First-principles data

Ru(0001), with a full layer of H in fcc hollows, intact adsorbed GaEt3, coverage 0.99 per nm² by r2SCAN on r2SCAN+rVV10 geometries -> work function after adsorption 4.92 eV
bare (110)-oriented tungsten surface, adsorbed product of the step H2O → OH* + H* (H2O dissociates at a bond to H), coverage 0.88 per nm² by r2SCAN on r2SCAN+rVV10 geometries (remark: the product may have lower forms) -> work function after adsorption 4.41 eV
distorted cubic TaN(100) without adsorbates, reacted PCl3 (split into P (on N and Ta) and 3 × Cl (on Ta)), coverage 0.65 per nm² by r2SCAN on r2SCAN+rVV10 geometries (remark: the thin slab distorts; the surface is metastable, as it has a lower form; other products may be lower) -> work function after adsorption 4.61 eV
(111)-oriented TiN with one NH on every N site of the next growth layer, intact adsorbed Hf(OMe)4, coverage 1.08 per nm² by r2SCAN on r2SCAN+rVV10 geometries (remark: an idealized termination) -> work function after adsorption 4.08 eV